MS-B86bl run on Ni2In3 (No. 164), Ta on the Ni site, 1 in 12 (remark: doubtful: it includes the strain energy of another functional's geometry) finished: substitution energy = 2.2 eV
LDA run on La2PbTiO6 (No. 146), Bi on the Pb site, 1 in 4 (remark: doubtful: it includes the strain energy of another functional's geometry) finished: substitution energy = 1.1 eV
LDA run on Ag2CuTiS4 (I-42m), Cr substituting for Ti, 1 in 4 (remark: doubtful: it includes the strain energy of another functional's geometry) finished: substitution energy = 1.7 eV
optB88-vdW run on SnGe5SeTe5 (No. 1), Ga on the Sn site, 1 in 4 (remark: doubtful: it includes the strain energy of another functional's geometry) finished: substitution energy = 0.4 eV
r2SCAN run on LaIrPdAs2 (No. 129), Zr on the La site, 1 in 8 finished: substitution energy = 2.5 eV
rVV10 run on Nb2Zn3Ga (No. 166), Hf on the Nb site, 1 in 8 finished: substitution energy = -0.2 eV
r2SCAN run on In3AlP2As2 (No. 38), Ge on the As site, 1 in 8 finished: substitution energy = 1.7 eV
r2SCAN run on Co2ZnGe (No. 123), Ni on the Co site, 1 in 16 finished: substitution energy = -1.0 eV
SevenNet-0 (machine-learned potential) run on Sn2Si5 (C2/m), P substituting for Si (site 2 of 5), 1 in 30 finished: substitution energy = -0.2 eV
HSE06 run on Zr6GaBi (No. 200), Y on the Zr site, 1 in 24 finished: substitution energy = 0.3 eV
MS-PBEl run on AlB2-type ytterbium diboride, Ga on the B site, 1 in 36 (remark: doubtful: it includes the strain energy of another functional's geometry) finished: substitution energy = 0.6 eV
r²SCAN+rVV10 run on AgHg2TlS4 (No. 121), Sb on the Hg site, 1 in 8 finished: substitution energy = 1.2 eV
HSE06 run on KNaEuNbO5 (No. 129), Sn on the Nb site, 1 in 4 (remark: doubtful: it includes the strain energy of another functional's geometry) finished: substitution energy = 8.0 eV
r²SCAN+SOC run on Y3Sc2In2N7 (No. 44), Sn on the In site (site 2 of 2), 1 in 4 (remark: doubtful: it includes the strain energy of another functional's geometry) finished: substitution energy = 0.8 eV
PBEsol run on titanium monoxide (No. 189), Co on the Ti site (6-fold site), 1 in 18 finished: substitution energy = 4.2 eV
optB86b-vdW run on WTiSiC3 (No. 156), N on the C site (next to 1 Ti and 3 W), 1 in 12 (remark: doubtful: it includes the strain energy of another functional's geometry) finished: substitution energy = -1.9 eV
HSE06 run on CdHgTe2 (No. 152), In on the Hg site, 1 in 9 (remark: doubtful: it includes the strain energy of another functional's geometry) finished: substitution energy = 0.5 eV
PBEsol run on A15 Nb3Ir, Ge on the Ir site, 1 in 8 finished: substitution energy = 0.4 eV
HSE06 run on Ag2Cu (P-3m1), Cd substituting for Ag (site 1 of 3), 1 in 24 finished: substitution energy = -0.3 eV
r²SCAN+D3(BJ) run on Sc2GeTe (No. 166), Sb on the Te site, 1 in 7 finished: substitution energy = 1.2 eV
PBEsol run on A15 V3Co, Ru on the Co site, 1 in 8 finished: substitution energy = 0.0 eV
PBEsol run on AlSb (F-43m), Cl substituting for Sb, 1 in 16 finished: substitution energy = 1.3 eV
r²SCAN+rVV10 run on rhombohedral potassium niobate (No. 160), Ag on the Nb site, 1 in 7 finished: substitution energy = 13.1 eV
LDA run on c-indium oxide, Ru on the In site (site 1 of 2), 1 in 16 (remark: doubtful: it includes the strain energy of another functional's geometry) finished: substitution energy = 2.6 eV